Computed values

Q: What does optB88-vdW//r2SCAN+rVV10 give for SiCl4 adsorbed on dehydrated a-SiO2 (1.4 free OH nm⁻², strained and exposed Si) (surface cell area 1.45 nm²) (remark: not checked against measurements; one patch of a glass that a learned potential made; the slab has a lower form)?
A: The energy of molecular adsorption, with negative values meaning bound is -0.73 eV.